Computed values

Crystal; Case; Theory; Remark; ¹¹⁵In C_Q [MHz]
am-InGaZnO4; "In atom (bonded to 6 O; 3.71 Å from the defect) at interstitial H (charge -1; as H on metal; nearest metals Zn at 1.7 Å, In at 1.8 Å, Zn at 2.8 Å, In at 2.8 Å and Ga at 2.9 Å)"; LAK on r²SCAN geometries; "such values missed their lab check, which had only other elements; a learned potential made the glass; usually not the lowest form at this charge"; -319